Calculated properties

Q: What does HSE06 hybrid DFT give for Cr1 N1 Ti1 (P4/nmm, #129)?
A: The softest optical mode frequency at q = 0 (negative if unstable) is 190.5 cm⁻¹.